DFT results

Within r²SCAN, CsCdBiCl6 (P312) is found to have a conduction-band effective mass of 1.28 m₀. Within SCAN+rVV10, KCuS (Pnma) is found to have a conduction-band effective mass of 0.52 m₀. PtN2O2 (R-3m) was studied in LDA (remark: doubtful: it relaxed to a cell whose proportions differ from the given one's by over 8%), where its conduction-band effective mass equals 3.56 m₀. Cu2InGaSe3S (Cm) was studied in r²SCAN (remark: doubtful: the gap is so narrow that the bands may be inverted), where its conduction-band effective mass equals 0.06 m₀. Within PBEsol, Li4TeS3 (P1) is found to have a conduction-band effective mass of 0.27 m₀. InBiS3 (Pnma) was studied in r²SCAN, where its conduction-band effective mass equals 0.41 m₀. Within PBEsol, Cd2Zn2S3Se (Amm2) is found to have a conduction-band effective mass of 0.12 m₀. Within PBEsol+D3(BJ), In2AlGaTe6 (P1) (remark: doubtful) is found to have a conduction-band effective mass of 0.32 m₀. Within optB86b-vdW, ZnIn2S2Te2 (P1) is found to have a conduction-band effective mass of 0.13 m₀. CdSnSiO5 (C2/c) was studied in r²SCAN+D3(BJ)-ATM, where its conduction-band effective mass equals 0.33 m₀. Co4AsP3SeS3 (R3) was studied in PBEsol (remark: doubtful), where its conduction-band effective mass equals 2.74 m₀. MgBiSbF12 (P1) was studied in vdW-DF2, where its conduction-band effective mass equals 1.45 m₀. Cu2TlAlSe3S (P1) was studied in HSE06, where its conduction-band effective mass equals 0.13 m₀. Within PBEsol, CsRbIn2Br6 (Cm) is found to have a conduction-band effective mass of 1.11 m₀. Within r²SCAN-L, Cs2InScS4 (P-3m1) is found to have a conduction-band effective mass of 0.89 m₀. Within SCAN+rVV10, Li2GaBSe4 (I-4) is found to have a conduction-band effective mass of 0.44 m₀. Within TASK, KTlSSe (I212121) is found to have a conduction-band effective mass of 0.62 m₀. ScInS2 (R-3m) was studied in HSE06, where its conduction-band effective mass equals 0.67 m₀. Within LDA, InAl2P2Sb (I-4m2) (remark: doubtful) is found to have a conduction-band effective mass of 0.37 m₀. MgBeGe2P4 (I-4) was studied in PBEsol+D3(BJ), where its conduction-band effective mass equals 0.24 m₀. SrSnS2 (P4/mmm) was studied in TASK, where its conduction-band effective mass equals 0.14 m₀. LiIrTe2 (P-3m1) was studied in TASK, where its conduction-band effective mass equals 0.52 m₀. Within r²SCAN+D3(BJ), GeInSbSe (P3m1) (remark: doubtful) is found to have a conduction-band effective mass of 0.13 m₀. PbSi7C8 (P-4m2) was studied in GFN1-xTB (tight binding), where its conduction-band effective mass equals 0.50 m₀. CsKCdS2 (P3m1) was studied in LDA (VWN), where its conduction-band effective mass equals 0.19 m₀. Within PBEsol, MgIn2GeN4 (I-4) is found to have a conduction-band effective mass of 0.11 m₀. Within PBEsol, CaB2GeO6 (R-3) is found to have a conduction-band effective mass of 1.36 m₀. Within HSE06, Pb7S5SeTe (R3m) (remark: doubtful) is found to have a conduction-band effective mass of 0.17 m₀. LiTaIrIn (F-43m) was studied in LMBJ, where its conduction-band effective mass equals 0.40 m₀. ZnSnPAs (R3m) was studied in r²SCAN (remark: doubtful: the gap is so narrow that the bands may be inverted), where its conduction-band effective mass equals 0.05 m₀. Within SCAN+rVV10, InGaAl2As2Sb2 (P2) (remark: doubtful) is found to have a conduction-band effective mass of 0.14 m₀. Within SCAN, RbIBr2 (P63/mmc) is found to have a conduction-band effective mass of 0.90 m₀.